DFT results

Formula; System; Theory; Remark; Work function after adsorption [eV]
Ru(0001) surface with a 1/4 ML p(2×2) oxygen adlayer in hcp hollow sites; intact adsorbed H2Se, adsorption density 0.99 nm⁻²; r2SCAN on r2SCAN+rVV10 geometries; at best metastable, as a reacted form is lower; 4.62